DFT results

OH-terminated amorphous SiO$_{2}$ (4.1 OH nm⁻²), band of the torsion of OH bonded to Si (one mode per cell) at the reacting site before the step O-H* + SiMe2(NMe2)2 → O-SiMe(NMe2)2* + CH4, supercell cross-section 1.5 nm²; rev-vdW-DF2 (remark: not checked against measurements; one small patch, and a learned potential made the glass; less sure, as it couples to atoms that were held); absolute IR intensity A per cell (E-field perpendicular to the surface): 18 km/mol